Calculated properties

* Ti2Au2Cu2InAl (P-4m2): r2SCAN+rVV10 formation enthalpy -0.32 eV/atom
* trigonal Al5InAs6 (P-31m, #162), -3% strain along the [1-100] axis, no transverse cell relaxation: HSE06 hybrid DFT calculated bandgap energy 0.00 eV
* Co2Si (Fm-3m): r2SCAN+SOC density of states within about 0.2 eV of the Fermi energy 1.250 states/eV per atom, largest on-site spin moment 0.428 Bohr magnetons, largest magnitude of the atomic orbital moment μL 0.032 Bohr magnetons
* orthorhombic ordered RbCuS0.5Se0.5 (Amm2, #38): r2SCAN meta-GGA calculated bandgap energy 1.79 eV
* orthorhombic FeIrSi8 (Cmmm, #65): HSE06 hybrid DFT calculated bandgap energy 0.00 eV
* tetragonal HfVAl (P4/nmm, #129): DFT (PBEsol) (remark: doubtful: the cell is unstable against strain in DFT) C11 135.4 GPa, C12 167.0 GPa, C13 102.6 GPa, C33 233.0 GPa, C44 81.69 GPa
* Rb2LuGaBrCl5 (P1): PET-OMAD-S (machine-learned potential) (remark: doubtful) G_VRH 9.38 GPa, Hill Young's modulus EH 24.59 GPa, highest zone-center phonon frequency of the computed cell 243.3 cm^-1, Voigt-Reuss-Hill Poisson ratio ν_VRH 0.311, polycrystalline longitudinal sound velocity 3.055 km s⁻¹, aggregate shear-wave velocity VS 1.600 km s⁻¹
* monoclinic BaCaSiS4 (P2_1/m, #11): mTASK conduction-band effective mass 0.81 m0